DFT results

Formula & Symmetry & Case & Theory & Remark & Specific surface energy [J m⁻²] \\
\hline
wurtzite AlN & P63mc & (10-10) surface, 8.1 Å film & vdW-DF-cx & doubtful: it includes the strain energy of another functional's geometry & 2.73 \\
indium monochloride & Cmcm & (0 0 1) slab, 15.8 Å thick film & PET-OMAD-S (machine-learned potential) & - & 0.18 \\
cubic boron monoarsenide & F$\bar{4}$3m & (1 1 0) slab, 5.1 Å thick film & PET-OMat-S+D3(BJ) (machine-learned potential) & - & 1.90 \\
pyrite palladium diselenide & - & (0 0 1) slab, 6.3 Å thick film & PBEsol & - & 0.33 \\